DFT results

Within HISS, a defect of charge +2 consisting of holes self-trapped as a peroxide in amorphous InGaZnO4 obtained by cooling at 3 kelvin per picosecond (on atoms within a few Å of an O site at the top of the valence band, originally bonded to Zn at 1.89 Å, Zn at 1.94 Å, Zn at 1.99 Å, Zn at 2.10 Å) (remark: a learned potential made the glass; not checked against measurements, and a related check on crystals missed; a single hole may be bound too weakly; one site in one model; a lower form of another sort isn't counted) is found to have an effective correlation energy U of -1.72 eV.